{"compound": "an N dangling bond (backed by three Ga) with S in place of the N near the interface of Si3N4 on the polar faces of GaN", "system": "1.0 Å into the GaN from interface 2, the N face, (000-1), of GaN against Si3N4", "method": "HSE06 hybrid DFT", "remark": "one site in one model; not checked against measurements", "passivation reaction energy (negative if exothermic) exchanging atoms with orthorhombic S8 and N2 molecules (Fermi level at mid-gap of GaN) [eV]": -1.32}
{"compound": "aqueous cleavage of the Si-P bond of SiF3-PH2 (a cluster model of phosphorus-doped silicon) by F⁻", "system": "3 additional explicit water molecules, 1 M etchant, associative mechanism", "method": "ωB97M-V/SMD//B3LYP-D4", "remark": "this method missed its lab check; no saddle was found, so a constrained structure stands in for it; in ωB97M-V/SMD it lies below a neighboring minimum, so is no barrier from that side", "G(TS1) − G(separated reactants) for Si–F formation at 25 °C [kJ mol⁻¹]": 34.6}
{"compound": "wurtzite GaN with Zn on 25% of the cation sites and Mo on 8.33% of the cation sites", "system": "stress-free, one quasi-random Ga32Zn12Mo4N48 cell, uniform polarization reversal through the layered hexagonal structure", "method": "DFT-LDA", "remark": "not checked against measurements; an electronic state is unsure; a structure has almost no gap, so the k-mesh may be too coarse; a structure wasn't relaxed in its final electronic state", "polarization reversal barrier [meV per formula unit]": 319.6, "E_reversed − E_initial (dopants fixed in place) [meV per formula unit]": 15.0}
{"compound": "the reaction AlCl2F* → AlClF* + Cl* on Al-terminated Ni2Al3(10-11)", "method": "r²SCAN+rVV10//rev-vdW-DF2", "remark": "the same calculation in rev-vdW-DF2 missed its lab check", "barrier height from the adsorbed reactant to the transition state [eV]": 0.50, "E_a,app (from the gas-phase reactant) [eV]": -2.24}
{"compound": "amorphous Ga-Zn oxide (Ga:Zn = 1:1)", "system": "O atom (bonded to 2 Ga and 2 Zn; 3.63 Å from the defect) at interstitial H (charge -1; as H on metal; nearest metals Zn at 1.7 Å, Zn at 1.7 Å, Ga at 2.6 Å, Ga at 3.0 Å and Zn at 3.4 Å)", "method": "r2SCAN meta-GGA", "remark": "such values missed their lab check; a learned potential made the glass; the structure isn't a minimum in HSE06; usually not the lowest form at this charge", "¹⁷O QCC (C_Q) [MHz]": -3.39, "η (EFG)": 0.39}
{"compound": "anatase TiO2", "space_group": "I41/amd", "system": "Co_Ti center, charge +2, spin 3/2, about C1 symmetry, nucleus: O with 3 Ti at 1.91 to 2.00 Å, 4.19 Å from the atom with the most spin", "method": "HSE06 hybrid DFT", "remark": "a lower, rearranged state exists", "N_p↑ − N_p↓ in the atom's PAW sphere [electrons]": 0.025}
{"compound": "ordered Hf0.5Zr0.5O2", "space_group": "Pc", "system": "Sc_Hf center, polar orthorhombic phase, Hf and Zr in alternate (001) planes, charge +1, spin 1, about C1 symmetry, nucleus: Zr with 7 O at 2.10 to 2.24 Å, 2.16 Å from the atom with the most spin", "method": "DD-PBE0 on HSE06 geometries", "remark": "a lower, rearranged state exists", "quadrupole interaction constant eQV_zz/h for zirconium-91 [MHz]": 16.3, "net spin within the atom's Voronoi cell [electrons]": -0.014}
{"compound": "hydroxylated monoclinic ZrO2(-111), with 4.5 bridging OH per nm²", "system": "reaction O-Zr(OtBu)3* + H2O → O-Zr(OH)(OtBu)2* + tBuOH (co-reactant's ligand exchange; following O-H* + Zr(OtBu)4 → O-Zr(OtBu)3* + tBuOH; the grafted Zr is bonded to two O of the surface), 1.33 nm² cell", "method": "HSE06-D3(BJ)//r²SCAN+rVV10", "remark": "not checked against measurements", "reactant adsorption energy (negative if bound) [eV]": -1.17, "net energy change from isolated reactants to isolated products [eV]": -0.07, "reaction energy ΔE_r before product desorption, referenced to the separated reactants [eV]": -0.54, "ΔE_des (gaseous product) [eV]": 0.47}
{"compound": "4H-SiC", "system": "O_C-Ti_Si pair, 4H polytype, charge +2, on the C site with 4 Si at 1.88 to 1.90 Å and the Si site with 4 C at 1.88 to 1.89 Å, atom: O with 3 Si at 1.95 to 1.97 Å and 1 Ti at 2.05 Å, part of the defect", "method": "PBEsol ΔSCF on r²SCAN geometries", "remark": "such values missed their lab check", "O 1s core-level binding energy shift relative to substitutional O on the C site in charge state +2 [eV]": 0.01}
{"compound": "excess Pt atom in non-crystalline InGaZnO4", "system": "q = +2, mean over supercells", "method": "r2SCAN meta-GGA", "remark": "a learned potential made the glass", "Bader net charge q_B of Pt at the initial site of the migration path [e]": 0.81, "net spin moment at the start of migration [μB]": 0.0, "distance from Pt to its nearest atom at the start of migration [angstrom]": 2.01, "E_strain(IS) of the amorphous host, migration [eV]": 2.80}
{"compound": "reaction Hf(MeCp)2(CH3)* → Hf(MeCp)(CH3)* + (MeCp)* on Si-terminated HfSi(210) (axes b < c < a)", "method": "r²SCAN+rVV10//rev-vdW-DF2", "remark": "the same calculation in rev-vdW-DF2 missed its lab check", "barrier height from the adsorbed reactant to the transition state [eV]": 0.37}
{"compound": "C_Si + H near the SiO2/Si(001) interface (model 3)", "system": "z = 3.6 Å into Si, with z = 0 at interface 1", "method": "HSE06 hybrid DFT", "remark": "one site in one model; this method missed its lab check", "isotropic Si-29 hyperfine coupling constant of the atom with the largest spin density, charge state 0 [MHz]": -197.1}
{"compound": "MoS2", "system": "recoiling Mo atom, 2H polytype, bonded to 6 S, 150-atom cell at 0 K, at r2SCAN+rVV10's lattice, kicked along [-1 0.5 0.5 0.29], 24° from pointing at a bonded neighbour, on a line that passes 1.0 Å from the S atom 2.2 Å ahead, one trajectory after a recoil of 20.6 eV", "method": "r²SCAN molecular dynamics", "PE at 6.56 fs, referenced to the perfect lattice [eV]": 2.29, "PE at 10.36 fs, referenced to the perfect lattice [eV]": 5.18, "PE at 14.64 fs, referenced to the perfect lattice [eV]": 7.62, "PE at 21.34 fs, referenced to the perfect lattice [eV]": 7.56, "PE at 30.1 fs, referenced to the perfect lattice [eV]": 8.58, "PE at 46.75 fs, referenced to the perfect lattice [eV]": 12.35}
{"compound": "[Fe(C5H7O2)2(H2O)2]⁺ in aqueous solution", "system": "octahedral, sextet, ligand bound by 4 carbonyl O; ligand, in any protonation state: acetylacetonate", "method": "B3LYP-D4/C-PCM with no outer waters", "largest harmonic wavenumber [cm^-1]": 3815}
{"compound": "pristine ruthenium (0001) substrate", "system": "C atom (bonded to O and Co; one of 2 alike) of intact adsorbed dicobalt hexacarbonyl tert-butylacetylene, adsorbed at an areal density of 0.63/nm²", "method": "r²SCAN+rVV10", "remark": "partly dissociated, with a bond stretched by over 18%", "C–O bond length [angstrom]": 1.14, "C–Co bond length [angstrom]": 1.75, "Δz above the uppermost heavy atom of the adsorbate-free surface [angstrom]": 3.8}
{"compound": "N vacancy near the pseudomorphic Al0.5Ga0.5N/GaN(0001) interface", "system": "in GaN, 6.1 Å from interface 2 (GaN (000-1), N face, against Al0.5Ga0.5N), 4 Ga neighbours", "method": "r2SCAN meta-GGA", "remark": "one site in one model; the same calculation in HSE06 missed its lab check", "effective U for charge state +2 [eV]": -0.04, "effective U for charge state +1 [eV]": 2.54, "effective U for charge state 0 [eV]": 0.15}
{"compound": "short-circuited Ru(0001)/HfO2(111)/Ru(0001) capacitor with a polar Pca2_1 film", "system": "6 cation planes thick, hcp Ru strained to fit the film, abrupt single-domain model, polarization counted from cubic fluorite, with 1/2 O removed for each outermost cation at its top interface, at the bottom electrode", "method": "LDA on r²SCAN+rVV10 geometries", "remark": "the same calculation in r2SCAN+rVV10 missed its lab check; includes any change in the interface's bonding", "electron barrier with polarization pointing away from the electrode minus that with it pointing toward the electrode [eV]": -0.28}
{"compound": "wurtzite ZnO", "space_group": "P63mc", "system": "Ag on Zn's site next to Li on Zn's site, charge 0, spin 1, about Cs symmetry", "method": "DD-PBE0 on HSE06 geometries", "total spin-up minus spin-down population of the Ag atoms [electrons]": 0.59, "total spin-up minus spin-down population of the Li atoms [electrons]": 0.00, "total spin-up minus spin-down population of the O atoms [electrons]": 1.37, "total spin-up minus spin-down population of the Zn atoms [electrons]": 0.04}
{"compound": "structurally distorted (100)-oriented cubic TaN with a bare surface", "system": "As atom (bonded to 3 H, and to Ta of the surface) of intact adsorbed AsH3, adsorbed at an areal density of 0.65/nm²", "method": "PBEsol ΔSCF on r²SCAN+rVV10 geometries", "remark": "not checked against measurements; the thin slab distorts; the surface is metastable, as it has a lower form; the slab is probably too thin, so it may be 0.4 eV off; at best metastable, as a reacted form is lower", "work-function-corrected As 3d5/2 binding energy shift vs. As with 3 bonded H neighbours in AsH3 vapour (Φ of the adsorbate-free surface added) [eV]": -1.89}
{"compound": "alpha-Al2O3", "system": "C_Al-F_O pair, charge +1, spin 1/2, about C1 symmetry, nucleus: Al with 6 O at 1.77 to 2.15 Å, 3.12 Å from the atom with the most spin", "method": "DD-PBE0 on HSE06 geometries", "remark": "the isotropic part lacks core polarization", "²⁷Al isotropic hyperfine coupling constant [MHz]": 13.9, "axial part b of the aluminum-27 hyperfine interaction (A∥ = A_iso + 2b) [MHz]": 1.41}
{"compound": "HfO2:Gd (Pca2₁, 6.25% cation-site substitution, 1.56% of O sites vacant for charge balance)", "system": "uniform cation-plane-crossing switching path through Pbcm (oxygen crosses), (111) film, ε_biax = +2%, one quasirandom Hf30Gd2O63 cell", "method": "r²SCAN+rVV10", "remark": "4f levels left out", "transition-state volume per cation [Å3]": 33.77, "calculated E_g (at the transition state) [eV]": 3.93}
{"compound": "aqueous-phase reaction between HF2⁻ and SiH(OSiH3)2–OSiH3 (hydrogen silsesquioxane cluster model) that breaks the Si–O bond", "system": "3 additional explicit water molecules, 1 M etchant, associative mechanism", "method": "LC-ωPBE-D3(BJ)/SMD//B3LYP-D4", "remark": "this method missed its lab check", "Gibbs energy of activation at 25 °C taken as the largest increase from the reactants or any preceding minimum [kJ mol⁻¹]": 55.4, "log10 of the pseudo-first-order Eyring rate constant per bond in s⁻¹ at 25 °C and 1 mol/L etchant": 3.1}
{"compound": "wurtzite GaN alloyed with Mg and Ta at 16.7% and 8.33% of the cation sites, respectively", "system": "σ = 0, Ga36Mg8Ta4N48 SQS (one configuration), lowest path found for P reversal of 48 f.u., no constraint on the path", "method": "r²SCAN+rVV10", "remark": "not checked against measurements", "polarization reversal barrier [meV per formula unit]": 105.1}
{"compound": "bare, unpassivated (001) surface of the C54 polymorph of TiSi2", "system": "surface Ti atom (bonded to 7 Si, and to N of the adsorbate; 0.2 Å above the adsorbate-free surface's top heavy atom) beside intact adsorbed ZrCp(NMe2)3, adsorbed at an areal density of 0.64/nm²", "method": "r²SCAN ΔSCF on r²SCAN+rVV10 geometries", "remark": "its lab check passed, but had no case like this; the thin slab distorts; the surface is metastable, as it has a lower form; its calibration, in a metal, may not carry over; at best metastable, as a reacted form is lower", "E_B(Ti 2p3/2) (E_F = 0, calibrated to one experimental line) [eV]": 454.13}
{"compound": "Ge(111):H (1 H per top Ge)", "system": "etch step (*Ge)SiCl3 → *GeCl + SiCl2(g) (SiCl2 leaving), 1.25 nm² supercell", "method": "HSE06-D3(BJ)//r²SCAN+rVV10", "remark": "its k-points omit Γ, so the gap may be too wide", "calculated E_gap (thin slab, incl. surface states, before reaction) [eV]": 1.82, "highest occupied orbital energy of the initial slab on the absolute vacuum scale [eV]": -5.17, "pre-reaction lowest unoccupied energy level of the slab with respect to vacuum [eV]": -3.34, "calculated HOMO–LUMO gap of the thin slab after the step (including surface states, any gaseous product removed) [eV]": 1.82, "E_HOMO of the reacted slab (E_vac = 0, any gas product removed) [eV]": -5.18, "lowest unoccupied orbital energy ε_LUMO of the slab relative to E_vac (post-step, any volatile product removed) [eV]": -3.36}
{"compound": "beta-Ga2O3 (010) (clean surface)", "system": "F atom (bonded to Mo; F-Mo 1.86 Å) of intact adsorbed MoF6, adsorbed at an areal density of 0.73/nm²", "method": "r²SCAN on r²SCAN+rVV10 geometries", "remark": "the surface is metastable, as it has a lower form; partly dissociated, with a bond stretched by over 18%; at best metastable, as a reacted form is lower; a bond of the surface opens", "ground-state Bader charge of F [e]": -0.56}
{"compound": "(Zn, Hf) co-doped layered hexagonal AlN with 8.33% Zn and 8.33% Hf on the cation sites, layers held flat", "system": "epitaxially strained to the (0001) plane of the wurtzite phase at -3% biaxial strain, single Al40Zn4Hf4N48 SQS", "method": "r²SCAN+rVV10", "remark": "not checked against measurements", "unit-cell edge length a [angstrom]": 3.067, "c lattice parameter [angstrom]": 4.772}
{"compound": "β-Si3N4(0001) surface with 6.0 NH2/nm² and 6.0 NH/nm²", "system": "reaction N-H* + Ge(OMe)4 → N-Ge(OMe)3* + MeOH (first ligand exchange), 1.50 nm² surface cell", "method": "HSE06-D3(BJ)//r²SCAN+rVV10 with a ωB97M-V cluster correction", "remark": "not checked against measurements", "reactant adsorption energy (negative if bound) [eV]": -0.82, "net energy change from isolated reactants to isolated products [eV]": -0.50, "reaction energy ΔE_r before product desorption, referenced to the separated reactants [eV]": -0.77, "ΔE_des (gaseous product) [eV]": 0.27}
{"compound": "interstitial O in amorphous In-Ga-Zn-O with an In:Ga:Zn atomic ratio of 1:2:1", "system": "at a site where it rests at charge 0 as a peroxide ion, with O bonded to In at 2.11 Å, In at 2.21 Å, and O bonded to Zn at 2.03 Å, Zn at 2.21 Å, In at 2.25 Å", "method": "r2SCAN meta-GGA", "remark": "a learned potential made the glass; not checked against measurements, and a related check on crystals missed; one site in one model", "transition level (0/2-) above E_v [eV]": 0.96}
{"compound": "amorphous Zr2Al2O7", "system": "reaction Zr-O + H2 → Zr-H + H-O of one molecule with one Zr-O bond, lowest found in a search over such bonds", "method": "rev-vdW-DF2 on r²SCAN+rVV10 geometries", "remark": "barely checked against measurements; a learned potential made the glass; probably about 0.2 eV too low, to judge by coupled cluster on molecules; the search is unsure in glasses with a metal", "energy of the transition state with respect to the separated reactants (free molecule and glass) [eV]": 1.11}
{"compound": "OH-terminated amorphous HfO2 (6.7 OH nm⁻²)", "system": "surface Hf atom (bonded to 6 O, and to N of the adsorbate; 3.0 Å below the adsorbate-free surface's top heavy atom) beside the adsorbed product of the step O-Hf(NMe2)3* + H2O → O-Hf(NMe2)2(OH)* + HNMe2 (earlier: Hf(NMe2)4 binds at O-H and loses NMe2 as HNMe2), adsorbed at an areal density of 0.84/nm²", "method": "HSE06 ΔSCF on r²SCAN+rVV10 geometries", "remark": "its lab check passed, but had no case like this; one small patch, and a learned potential made the glass; its calibration, in a metal, may not carry over; the product may have lower forms; less sure for a transition metal in a compound", "binding energy E_b of the hafnium 4f7/2 level with respect to the vacuum level of the surface without adsorbates (calibrated to one measured line) [eV]": 21.00}
{"compound": "amorphous indium-zinc oxide (1:2 In:Zn)", "system": "O atom (bonded to 2 In and 2 Zn; 2.88 Å from the defect) at an O vacancy (charge +2; the missing O was bonded to 1 In and 3 Zn; nearest metals Zn at 2.1 Å, Zn at 2.3 Å, In at 2.6 Å, Zn at 2.9 Å and Zn at 2.9 Å)", "method": "r2SCAN meta-GGA", "remark": "not checked against measurements; a learned potential made the glass; without the cell's charged background, about 0.2 eV higher per unit of positive charge; with the core hole its sign may differ", "initial-state oxygen 1s core-electron binding energy minus its mean value in the film without defects [eV]": 0.35, "initial-state chemical shift of the O 1s XPS binding energy from the same atom's defect-free value [eV]": 0.20}